With PBEsol, we obtain for C14 Co₂Mg a spin-resolved e-ph coupling parameter λ (minority spin) of 0.91 and an electron–phonon transport coupling constant λtr for minority-spin carriers of 0.88.